DFT results

With r²SCAN, we obtain for Ta2MnRh9 in P4/mmm a volume per atom of 14.2 Å3/atom.

With r²SCAN, we obtain for PtGeAs in Pbca a volume per atom of 18.0 Å3/atom.